1. AuBSe2 (space group I-42d): DFT-PBEsol mass density 8.171 g cm⁻³, average nearest-neighbour interatomic distance 2.208 angstrom, a-axis lattice constant 5.572 angstrom, unit-cell edge length c 9.574 angstrom, mean bond length between the Au site and its 4 nearest neighbours 2.565 angstrom
2. C6H8N2Te2 (space group No. 14), at 4.5 GPa: r2SCAN+D3(BJ) mass density 3.321 g cm⁻³, average nearest-neighbour interatomic distance 1.320 angstrom, mean first-shell distance at the Te site 2.729 angstrom
3. Cr2NiCu (space group No. 123): DFT-PBEsol mass density 8.435 g cm⁻³, average nearest-neighbour interatomic distance 2.418 angstrom, a-axis lattice constant 3.419 angstrom, unit-cell edge length c 3.809 angstrom, mean bond length between the Ni site and its 12 nearest neighbours 2.512 angstrom
4. BaWP3 (space group No. 12): DFT-r2SCAN mass density 5.359 g cm⁻³, average nearest-neighbour interatomic distance 2.487 angstrom, a-axis lattice constant 16.64 angstrom, b lattice parameter 4.329 angstrom, unit-cell edge length c 7.164 angstrom, β (conventional cell) 96.14 deg
5. LaV2B2 (space group No. 139): DFT-r2SCAN mass density 5.614 g cm⁻³, average nearest-neighbour interatomic distance 2.365 angstrom, a-axis lattice constant 3.707 angstrom, unit-cell edge length c 11.30 angstrom, mean bond length between the V site and its 4 nearest neighbours 2.177 angstrom
6. Sr2TiIrO6 (space group C2/m): DFT-r2SCAN mass density 7.046 g cm⁻³, average nearest-neighbour interatomic distance 2.084 angstrom, a-axis lattice constant 9.603 angstrom, b lattice parameter 5.538 angstrom, unit-cell edge length c 5.557 angstrom, β (conventional cell) 125.4 deg
7. In5BP3Sb3 (space group No. 156): DFT-r2SCAN mass density 5.245 g cm⁻³, average nearest-neighbour interatomic distance 2.488 angstrom, a-axis lattice constant 4.249 angstrom, unit-cell edge length c 21.12 angstrom, mean bond length between the B site and its 4 nearest neighbours 2.405 angstrom
8. SmAgGe (space group No. 36): DFT-PBEsol mass density 8.344 g cm⁻³, average nearest-neighbour interatomic distance 2.776 angstrom, a-axis lattice constant 4.489 angstrom, b lattice parameter 7.797 angstrom, unit-cell edge length c 7.525 angstrom, mean bond length between the Ag site and its 3 nearest neighbours 2.617 angstrom